First-principles data

Calculations on Ge3 Mn1 Ni4 in Im-3m, cubic with HSE06 (remark: not the ground state) yield a net magnetic moment μ of 0.58 μB per atom. With rSCAN, we obtain for Ru3As2 in P-3m1 an average DOS within approximately ±0.2 eV of the Fermi level of 0.577 states/eV per atom.